DFT results

The reaction O-H* + Ru(dmpd)2 → O-Ru(dmpd)* + Hdmpd (Ru(dmpd)2 = bis(2,4-dimethylpentadienyl)ruthenium) at a full inhibitor layer of (dimethylamino)trimethylsilane (bound by SiMe3(NMe2) + H* → SiC3H9* + C2H7N; 2.8 per nm²), less one molecule per cell, on amorphous SiO₂ surface with an OH density of 4.1 nm⁻² (slab cell with a surface area of 1.45 nm²) was studied in r2SCAN+rVV10 (remark: one patch of a glass that a learned potential made; the slab has a lower form), where its net Bader charge of the reacting O atom at the TS equals -1.55 e, its net Bader charge of the reacting H atom at the TS equals 0.13 e, its net Bader charge of the reacting Ru atom at the TS equals 0.85 e and its net Bader charge of the reacting C atom at the TS equals -0.05 e.